At the GGA-PBEsol level, Zn knocked out of GaN at +0.5% strain shows a Frenkel-pair formation energy E_FP of 7.90 eV and a relaxation volume of the pair of 12.8 Å^3.
According to GGA-PBEsol, knock-on displacement of Cd in GaP at a strain of −2% has a Frenkel-pair formation energy E_FP of 4.33 eV and a relaxation volume of the pair of -8.76 Å^3.
At the GGA-PBEsol level, knock-on displacement of Tl in GaAs at a strain of −0.5% shows a Frenkel-pair formation energy E_FP of 4.83 eV and a relaxation volume of the pair of -4.61 Å^3.
At the GGA-PBEsol level, knock-on displacement of In in InAs at a strain of +0.7% shows a Frenkel-pair formation energy E_FP of 3.53 eV.